formula, system, functional, remark, result
single O2 molecule in an interstitial position in amorphous 1:2 In-Zn oxide, "charge -2, as a peroxide ion, with O bonded to In at 2.21 Å, In at 2.27 Å, Zn at 2.45 Å, and O bonded to Zn at 2.10 Å, In at 2.30 Å, In at 2.34 Å", r²SCAN, a learned potential made the glass, O–O bond length 1.475 angstrom; highest harmonic frequency from a partial Hessian of the defect atoms only 882 cm^-1; mean Bader atomic charge Q_B of the specified O atoms -0.71 e
gas-phase ligand exchange Cu(Me-amd) + Al(CH3)3 → Cu(CH3) + Al(Me-amd)(CH3)2, "Me-amd: N,N'-dimethylacetamidinate", PW6B95-D3(BJ)//ωB97X-D3(BJ), not checked against measurements, "TS enthalpy at 298 K relative to separated reactants (singlet pathway, step 2 of 2) -205.5 kJ mol⁻¹"
unsupported 7-cation-layer Hf0.5Zr0.5O2 (210) slab cleaved from the antipolar Pbca phase, "indices based on a 10.0 × 5.2 × 5.1 Å unit cell, layered Hf/Zr ordering, bare surfaces", r2SCAN+rVV10, this method missed its lab check, "Δd_1,2/d_bulk (cation layers counted from the higher-vacuum-level face) -11.4 %; Δd_2,3/d_bulk (cation layers counted from the higher-vacuum-level face) 7.3 %; Δd_3,4/d_bulk (cation layers counted from the higher-vacuum-level face) -1.0 %; Δd_4,5/d_bulk (cation layers counted from the higher-vacuum-level face) -2.9 %; Δd_5,6/d_bulk (cation layers counted from the higher-vacuum-level face) 7.4 %; Δd_6,7/d_bulk (cation layers counted from the higher-vacuum-level face) -17.2 %"
the reaction CH3CH* → CH2CH* + H* on Mo(321), -, harmonic transition-state theory on optB88-vdW//rev-vdW-DF2, the same calculation in rev-vdW-DF2 missed its lab check on barriers, "log₁₀ of the forward rate constant k_f (s⁻¹) at 200 °C 12.2; log₁₀ of the forward rate constant k_f (s⁻¹) at 300 °C 12.4; log₁₀ of the forward rate constant k_f (s⁻¹) at 400 °C 12.5; log10 of the site-normalized backward rate constant in s⁻¹ at unit coverages, 300 °C 5.0"
SnF2I + F channel of gas-phase SnF3I dissociation, -, r2SCAN-D4//ωB97X-D3(BJ), not checked against measurements, bond dissociation energy D_0 4.45 eV
bixbyite In2O3, "In-site Nb (Nb_In), In site with C2 symmetry, charge state +2, free-carrier scattering neglected", PBEsol (partly with r2SCAN force constants) + T-matrix and Boltzmann transport, the same calculation in r2SCAN missed its lab check on dopants that give free carriers; the defect's scattering is probably a little low, "defect concentration giving Δκ_L/κ_L,0 = −10% at 300 K 1.2e+20 cm⁻³"
gaseous H3PO3, name: phosphonic acid, binary-encounter-Bethe (BEB) theory on Hartree-Fock orbitals with an ωB97M-V threshold, not checked against measurements, "k_ion (Maxwellian electrons, k_BT = 2 eV) 7.2e-17 m³/s; k_ion (Maxwellian electrons, k_BT = 3 eV) 7.6e-16 m³/s; k_ion (Maxwellian electrons, k_BT = 5 eV) 6.2e-15 m³/s; k_ion (Maxwellian electrons, k_BT = 10 eV) 4e-14 m³/s"
isolated system of one neutral oxygen atom and one neutral molybdenum atom, "lowest state found, referenced to the free atoms", scalar-relativistic r2SCAN, not checked against measurements, two-body interaction energy at 0.45 Å separation 922.9 eV; two-body interaction energy at 0.5 Å separation 686.0 eV; two-body interaction energy at 0.6 Å separation 386.2 eV; two-body interaction energy at 0.7 Å separation 213.7 eV; two-body interaction energy at 0.8 Å separation 117.4 eV; two-body interaction energy at 0.9 Å separation 64.27 eV
H-covered Si(001)-2×1, "reaction GeCl4(g) + H* → GeCl3* + HCl(g) (exchange with a surface group; the two bonds swap partners) at a surface Si atom, 2.36 nm² cell", HSE06-D3(BJ)//r2SCAN+rVV10, not checked against measurements, "adsorption energy before reaction (negative if bound) -0.48 eV; ΔE_rxn from the separated reactants to the separated products -0.52 eV; energy of reaction from isolated reactants to adsorbed products, before any product desorbs -0.69 eV; product desorption energy 0.17 eV"
amorphous InGaO_x (In/Ga = 2/1), "In atom (bonded to 5 O; to 6 O without the defect; 2.45 Å from the defect) at an O vacancy (charge 0; the missing O was bonded to 1 In and 2 Ga; nearest metals Ga at 2.0 Å, In at 2.1 Å, Ga at 2.3 Å, In at 2.4 Å and In at 3.2 Å)", r²SCAN, not checked against measurements; a learned potential made the glass; with the core hole its sign may differ, "initial-state contribution to the In 1s binding energy shift from the average over In atoms in the defect-free film -0.07 eV; In 1s binding energy shift without final-state effects, relative to the same atom in the absence of the defect 0.32 eV"
elementary step Ti(CH2)Cl3* → TiCl3* + CH2* on TiN(100) with mixed N/Ti termination, -, r2SCAN+rVV10//rev-vdW-DF2, this method puts whole depositions too far uphill, ΔE of reaction with adsorbates at infinite separation 1.67 eV
the gas-phase ion-pair formation e⁻ + PH2(tBu) → PH2⁻ + tBu⁺ + e⁻, -, r2SCAN-D4//ωB97X-D3(BJ), not checked against measurements, thermodynamic energy threshold E_thr at 0 K 8.07 eV